Simulation summary

Within r²SCAN+rVV10, La$_{6}$In$_{2}$ON (No. 225) is found to have a L* (CIELAB colour) of 79, a color coordinate a* of 5, a CIELAB b* of 0.00 and a C*$_{ab}$ of 5.

Rb$_{2}$SnAs$_{2}$S$_{6}$ (No. 147) was studied in r²SCAN+rVV10, where its electric field gradient V$_{zz}$ at Rb equals -0.66 ×10²¹ V/m², its Rb-site field-gradient asymmetry parameter equals 0.00, its modulus of the rubidium nuclear quadrupole coupling e²Qq/h equals 2.14 MHz, its highest pure quadrupole resonance frequency of rubidium equals 1.07 MHz, its electric field gradient V$_{zz}$ at Sn equals -1.46 ×10²¹ V/m² and its Sn-site field-gradient asymmetry parameter equals 0.00.